First-principles data

CuPt-ordered Ga0.5Al0.5As
functional: PET-OMat-S (machine-learned potential)
volume: 24 Å³ per atom

tetragonal In4GaPAs4 (I4mm, No. 107), -4.5% [100] uniaxial strain
functional: GGA-PBE
volume: 22 Å³ per atom

cubic lead hafnate (Pm-3m, No. 221)
functional: revTPSS
remark: doubtful
hole mass (harmonic mean over directions): 0.462 m_e

rhombohedral Sb5Ga2N7 (R3m, No. 160)
functional: GGA-PBEsol
volume: 18 Å³ per atom